DFT results

[DFT (r2SCAN)] tetragonal Zr2CO [P4/mmm, #123]: volume = 12 Å³ per atom
[DFT (r2SCAN)] triclinic AlTi4GeSi6 [P-1, #2]: net moment = 0.0 μB per atom